DFT results

formula & system & functional & remark & reaction energy at infinite separation of the adsorbed species [eV] \\
\hline
dissociation of adsorbed HCOOH into adsorbed COOH and H on C$_2$H$_5$-precovered Ru(0001) (4.9 C$_2$H$_5$ per nm²) & surface cell area 1.02 nm² & r2SCAN+rVV10//rev-vdW-DF2 & not checked against measurements; the layer has a lower arrangement that the search missed; the search may have missed a lower arrangement of the layer & -0.91 \\